We ran r2SCAN on HSE06 geometries on Li on Ga's site next to N on O's site in beta-Ga2O3 [C2/m] (charge +2, spin 1/2, on the Ga site with 4 O at a mean 1.84 Å and the O site with 3 Ga at a mean 1.87 Å, about C1 symmetry, nucleus: O with 1 N at 1.34 Å, 1 Li at 1.88 Å and 1 Ga at 2.15 Å, 1.34 Å from the atom with the most spin) (remark: in a test radical the isotropic part was over 25% off the all-electron value) and found that its a_iso(¹⁷O) is -28.1 MHz and its ¹⁷O anisotropic hfi parameter (A∥ − a)/2 is -34.4 MHz. We ran HSE06 on r2SCAN geometries on an O atom (bonded to 1 In and 2 Ga; 2.99 Å from the defect) at an O vacancy holding one H (charge +1; as H on metal; the missing O was bonded to 1 In and 2 Ga; nearest metals Ga at 1.7 Å, In at 2.0 Å, Ga at 2.6 Å, Ga at 3.3 Å and In at 3.4 Å) in amorphous InGaO_x (In/Ga = 1/2) (remark: such values missed their lab check; a learned potential made the glass) and found that its NQCC C_Q for ¹⁷O is 5.75 MHz. When silicon on the carbon sublattice at the C core of a basal 90° Shockley partial in C1 Si1 [P6₃mc] (4H polytype, Burgers vector 1/3⟨1-100⟩, line along ⟨11-20⟩, glide plane (0001), core structure: glide set, with the double-period reconstruction, one defect per 12.3 Å of line) is calculated with HSE06 on r2SCAN geometries (remark: not checked against measurements), the stable q (core site, EF − EV = Eg/2) is 0.00 e, the ground-state charge of the defect in bulk material away from the dislocation, EF at the middle of the band gap is 0.00 e, the (+2/+1) transition level above the bulk valence band maximum for the defect at the dislocation core is 0.65 eV, the (+1/0) transition level above the bulk valence band maximum for the defect at the dislocation core is 0.83 eV and the bulk defect level (+1/0) above Ev is 0.29 eV. When the point defect Cr_{Al} in Al4 As1 Sb3 [P4̄3m] (ordered alloy) is calculated with DD-RSH-CAM (remark: this method missed its lab check on levels), the photoluminescence linewidth at 300 K for recombination of a conduction-band electron with the defect in charge state 0 is 0.19 eV. When Cl loss from SiCl₄* to give SiCl₃* and Cl* on the Si-terminated (112) facet of tetragonal-phase WSi₂ already covered by 4.8 Cl adatoms per nm² (simulation cell of 1.24 nm² in the surface plane) is calculated with optB88-vdW//rev-vdW-DF2 (remark: the same calculation in rev-vdW-DF2 missed its lab check on clean surfaces' barriers; the barrier may be too high, as the path starts above the reactants' lowest state; the surface itself rearranges; the layer rearranges into a higher form than its reference, and a lower one may exist; the clean surface's value is doubtful), the ΔEa,app (covered − clean), with gas-phase reference states is 1.33 eV. When an O atom (neighbours Ga at 1.79 Å (which has 4 O), In at 2.16 Å (5 O), In at 2.21 Å (5 O)) in a-InGaZnO (In:Ga:Zn = 2:2:1) (melt-quench model no. 5, without defects, 1 eV smearing, energy calibration from the experimental ZnO peak position) is calculated with r2SCAN with a full core hole (remark: such values missed their lab check; a learned potential made the glass), the rising-edge energy at 0.25 Mb in the O K-edge absorption spectrum is 531.71 eV, the O K-edge XAS centroid (528–548 eV) is 538.36 eV, the location of the 1st of 3 maxima in the O K-edge absorption cross-section is 533.3 eV, the photon energy of O K-edge absorption peak 2 of 3 is 536.0 eV and the hν at O K-edge XAS peak 3 of 3 is 539.1 eV. When perovskite SrZrO3 with 2 Sc for Zr and 1 O vacancy in 8 formula units (lowest arrangement found, stress-free, space group Pm) is calculated with r2SCAN+rVV10 (remark: not checked against measurements), the VBM O fraction is 0.95, the Sc-projected weight of the conduction band edge is 0.35, the Sr-projected weight of the conduction band edge is 0.32 and the O-projected weight of the conduction band edge is 0.30. We ran r²SCAN on H at an interstitial site near the interface between (11̄00)-oriented 4H-SiC and its SiO₂ overlayer (1.8 Å into the 4H-SiC from interface 2, bonded to 1 Si at charge +1, bonded to 1 Si at charge -1, Fermi level at the VBM of 4H-SiC, against H2 molecules) (remark: one site in one model; includes a wider rearrangement of the stack; involves a charge that breaks a bond of the interface's own; the defect moves or rebonds away from this site; not checked against measurements) and found that its ΔHf (q = 0) is 1.05 eV and its ΔHf (q = -1) is 2.71 eV.